Simulation summary

amorphous In2O3, O atom (bonded to 4 In; 3.15 Å from the defect) at interstitial H (charge -1; as H on metal; nearest metals In at 2.0 Å, In at 2.1 Å, In at 2.4 Å, In at 2.8 Å and In at 3.3 Å); HSE06 on r²SCAN geometries (remark: such values missed their lab check; a learned potential made the glass; usually not the lowest form at this charge); ¹⁷O quadrupole coupling constant (C_Q): -2.70 MHz
amorphous In-Ga-Zn-O (In:Ga:Zn = 2:1:2), O atom (bonded to 1 Ga and 2 Zn at 1.80 to 1.95 Å), defect-free, melt-quenched sample 6; HSE06 on r²SCAN geometries (remark: such values missed their lab check; a learned potential made the glass; the sign means little, as η is near 1); ¹⁷O quadrupole coupling constant (C_Q): 3.87 MHz
amorphous In-Ga-Zn-O (In:Ga:Zn = 3:1:1), O atom (bonded to 1 In and 2 Ga; 3.55 Å from the defect) at an O vacancy (charge +2; the missing O was bonded to 1 In and 2 Ga; nearest metals Ga at 2.1 Å, Ga at 2.2 Å, In at 2.8 Å, In at 3.4 Å and In at 3.5 Å); LAK on r²SCAN geometries (remark: such values missed their lab check; a learned potential made the glass); ¹⁷O quadrupole coupling constant (C_Q): 5.03 MHz
amorphous In-Ga-Zn-O (In:Ga:Zn = 5:1:6), O atom (bonded to 2 In and 2 Zn; 3.40 Å from the defect) at an O vacancy holding one H (charge +1; as H on metal; the missing O was bonded to 2 In and 2 Zn; nearest metals In at 1.8 Å, In at 2.1 Å, Zn at 2.4 Å, Zn at 2.7 Å and Zn at 2.9 Å); r2SCAN (remark: such values missed their lab check; a learned potential made the glass; includes a lasting rearrangement of the glass); ¹⁷O quadrupole coupling constant (C_Q): 2.20 MHz; electric-field-gradient (EFG) asymmetry η: 0.40